Simulation summary

zinc oxide (ZnO), N_{O}, charge +2, spin 1/2, about Cs symmetry, nucleus: Zn with 4 O at 1.92 to 2.00 Å, 2.68 Å from the atom with the most spin | PBEsol on HSE06 geometries (remark: this charge is never the stable one; the isotropic part lacks core polarization) | ⁶⁷Zn Fermi contact parameter a -5.44 MHz | axial component (A∥ − A_iso)/2 of the ⁶⁷Zn hyperfine tensor -0.73 MHz
molybdenum disilicide (MoSi₂) in I4/mmm, Pt_{Mo} | r2SCAN | defect relaxation volume (225-site supercell) 2.1 Å3 | minimum interatomic distance between the defect atom and Si 2.66 angstrom | Bader charge of the Pt defect atom -1.20 e
gas-phase ion-pair formation e⁻ + YHEt2 → YEt2⁺ + H⁻ + e⁻ | B2GP-PLYP-D3(BJ)//ωB97X-D3(BJ) (remark: not checked against measurements) | thermochemical threshold at 0 K 7.66 eV
the reaction Pt(CH2CHCH2)2(g) + 1/2 Si2H6(g) → PtSi(s) + 2 CH3CHCH2(g) + 1/2 H2(g) | CCSD(T) with measured sublimation enthalpies and rev-vdW-DF2's formation energy of the solid | heat of reaction at 298 K (ΔH) -3.63 eV
an isolated pair of neutral Mn and Ru atoms, lowest electronic state found, relative to the separate atoms | scalar-relativistic MP2 (remark: not checked against measurements; less sure, as one determinant describes the pair poorly) | interatomic potential at 0.6 Å 986.6 eV
Gd–Ce co-doped polar o-phase HfO₂ (Pca2_1) with Gd on 6.25% and Ce on 3.12% of cation sites, compensated by vacancies on 1.56% of O sites, zero stress, single Hf₂₉Gd₂CeO₆₃ SQS cell, homogeneous polarization switching with polar and spacer layers interchanged | PBEsol (remark: not checked against measurements; another path to the same state is lower) | energy barrier for polarization reversal 86.6 meV per formula unit
amorphous InGaZnO4 of low density (4.75 g/cm³), O atom (of a hydroxyl; neighbours Zn at 2.00 Å (which has 3 O), In at 2.20 Å (5 O), In at 2.36 Å (6 O); H at 0.966 Å; 0.97 Å from the defect) at interstitial H (charge -1; as a hydroxyl; nearest metals Zn at 2.4 Å, In at 2.7 Å, In at 2.8 Å, Zn at 2.9 Å and In at 2.9 Å) | r2SCAN (remark: not checked against measurements; a learned potential made the glass; metals trap two of the electrons, and in HSE06 such forms are almost never as stable as charge +1; includes a lasting rearrangement of the glass; without the cell's charged background, about 0.2 eV higher per unit of positive charge; with the core hole its sign may differ) | initial-state chemical shift of the O 1s binding energy from its mean in the defect-free film 0.59 eV | initial-state O 1s core-level binding energy shift relative to the same atom in the defect-free structure 1.03 eV
gas-phase dissociation Ta(NtBu)(NH2)2⁻ → Ta(NtBu)(NH2) + NH2⁻ | ωB97M-V//ωB97X-D3(BJ) (remark: not checked against measurements) | D(0 K) 4.39 eV